Mg2Pt2AlGa [#187], 1 + 1 superlattice | r2SCAN meta-GGA | V/N 16 Å³ per atom
Ba3Sr3Sn2O2 [#166], 1 + 1 superlattice | BEEF-vdW | V/N 31 Å³ per atom